| Formula | Space group | System | Functional | Remark | Result |
|---|---|---|---|---|---|
| Au3Pd | P6_3/mmc, No. 194 | - | vdW-DF-cx | - | mean atomic volume 16.7 Å3/atom |
| PdTe | Cmcm | - | PBEsol+DMFT | - | largest lasting magnetic moment of any d shell in the paramagnetic regime 0.018 μB; largest instantaneous d-shell moment m_inst 0.758 μB; quasiparticle mass renormalisation 1.032 |
| Sc3ZnAl2 | P4/mmm | - | r2SCAN | - | unit-cell edge length a 3.313 Å; c-axis length 10.38 Å; mass density 3.708 g/cc; average nearest-neighbour interatomic distance 2.899 Å; minimum first-shell distance around Zn 2.864 Å; maximum first-shell Zn–neighbour separation r_max 2.864 Å |
| GaB2As2Sb | Imm2, No. 44 | - | LDA | - | mean atomic volume 17.6 Å3/atom |
| V5Fe | Cmmm, No. 65 | - | HSE06 | - | lowest zone-center optical phonon frequency (negative if imaginary) 217.8 cm⁻¹ |
| Sc2PSe | P4/mmm, No. 123 | - | PBEsol | - | mean ρ0 × λ over crystal directions 14.71 10⁻¹⁶ Ω m²; in-plane ρ0 × λ (⊥ c) 14.69 10⁻¹⁶ Ω m²; c-axis resistivity–mean free path product 14.74 10⁻¹⁶ Ω m²; Poisson's ratio (Voigt–Reuss–Hill average) 0.234; longitudinal wave speed cL in a polycrystal 6.482 km s⁻¹; vt (polycrystal) 3.817 km s⁻¹ |
| Na2YBiTe4 | P2/m, No. 10 | - | HSE06 | - | mean separation ⟨d⟩ between tellurium and its 6 closest neighbors 3.188 Å |
| RbK2TlI4 | P2/m, No. 10 | - | HSE06 | - | formation energy -1.47 eV per atom |
| PbZn4SeTe4 | I4/mmm | - | r2SCAN | without LO-TO splitting | highest optical phonon frequency at Γ 150 cm⁻¹ |
| ScCu4Cd | F-43m | -2.4% biaxial strain in the (110) plane | r2SCAN | - | lowest zone-center optical phonon frequency (negative if imaginary) 111.2 cm⁻¹ |
| Mg3Pd4In2 | P-3m1, No. 164 | - | PET-MAD-S 1.6 (machine-learned potential) | - | lowest zone-center optical phonon frequency (negative if imaginary) 51.98 cm⁻¹ |
| Ga2AlP2As | Cm | - | r2SCAN | - | B0 84 GPa |
| BaSrS2O8 | R-3, No. 148 | at p = 5 GPa | PBEsol | - | computed band-gap energy 6.32 eV |
| ScAs3Se2Te4 | R3m, No. 160 | - | r2SCAN+rVV10 | - | computed band-gap energy 0.65 eV |
| chalcopyrite zinc germanium dinitride | - | - | N12 | - | εs 10.2 |
| Zr3Au | P4/mmm, No. 123 | - | PBEsol | - | electronic DOS in a window of about ±0.2 eV centered on the Fermi energy 0.721 states/eV per atom; average vF 2.970 10⁵ m/s; direction-averaged Drude plasma frequency 3.418 eV; Drude plasma frequency for light polarized in the basal plane 3.647 eV; Drude plasma energy ħω_p along the c axis 2.907 eV; mean ρ0 × λ over crystal directions 18.19 10⁻¹⁶ Ω m² |